{"compound": "MgCuAl", "space_group": "I4mm", "method": "HSE", "remark": "doubtful: the k-mesh, or the interpolation on it, may be too coarse", "electronic density of states near the Fermi level (within about 0.2 eV) [states/eV per atom]": 0.262, "mean carrier speed at the Fermi energy [10⁵ m/s]": 11.28}
{"compound": "MnCo5Pt2", "space_group": "I4/mmm", "method": "MS-B86bl", "electronic density of states near the Fermi level (within about 0.2 eV) [states/eV per atom]": 0.496, "DOS spin polarization near E_F [%]": -23.06, "highest spin moment of any atom [Bohr magnetons]": 3.577}
{"compound": "intermetallic ZnPbBi2", "space_group": "I-42d, no. 122", "method": "vdW-DF-cx", "electronic density of states near the Fermi level (within about 0.2 eV) [states/eV per atom]": 0.219}
{"compound": "intermetallic TaNbZn", "space_group": "P4/nmm, no. 129", "method": "SG4", "electronic density of states near the Fermi level (within about 0.2 eV) [states/eV per atom]": 0.975}
{"compound": "NbTi2C2N", "space_group": "Amm2", "method": "GGA-PBEsol", "electronic density of states near the Fermi level (within about 0.2 eV) [states/eV per atom]": 0.891, "G_Hill [GPa]": 88.70, "Hill-averaged Young's modulus [GPa]": 238.6, "isotropic Poisson ratio (VRH)": 0.345, "polycrystalline P-wave velocity [km/s]": 7.929, "speed of sound (shear waves, polycrystal) [km/s]": 3.857}
{"compound": "BaIr2BAs", "space_group": "I4mm, no. 107", "method": "optB86b-vdW", "electronic density of states near the Fermi level (within about 0.2 eV) [states/eV per atom]": 0.286}
{"compound": "intermetallic ZrRh2Cu", "space_group": "P4/mmm, no. 123", "method": "HSE12s", "electronic density of states near the Fermi level (within about 0.2 eV) [states/eV per atom]": 0.394, "mean carrier speed at the Fermi energy [10⁵ m/s]": 5.762}
{"compound": "TaNb2", "space_group": "Cmmm", "method": "WC", "electronic density of states near the Fermi level (within about 0.2 eV) [states/eV per atom]": 1.482}
{"compound": "L12 CrNi3", "system": "uniaxial strain ε = +1% along [001]", "method": "MS-PBEl", "electronic density of states near the Fermi level (within about 0.2 eV) [states/eV per atom]": 0.963, "mean carrier speed at the Fermi energy [10⁵ m/s]": 2.099, "DOS spin polarization near E_F [%]": 74.81, "highest spin moment of any atom [Bohr magnetons]": 2.604, "energy difference ΔE with respect to the unstrained lattice [meV/atom]": 0.479, "σ (uniaxial, tension positive) [GPa]": 2.152}
{"compound": "Sc4Au3Tl", "space_group": "R-3m", "system": "at 3 GPa", "method": "vdW-DF3-opt2", "electronic density of states near the Fermi level (within about 0.2 eV) [states/eV per atom]": 0.887}
{"compound": "tantalum silicide Ta2Si", "space_group": "I4/mcm, no. 140", "method": "DFT-LDA", "electronic density of states near the Fermi level (within about 0.2 eV) [states/eV per atom]": 0.570}
{"compound": "CaZn2", "space_group": "Fd-3m", "method": "HSE", "electronic density of states near the Fermi level (within about 0.2 eV) [states/eV per atom]": 0.445}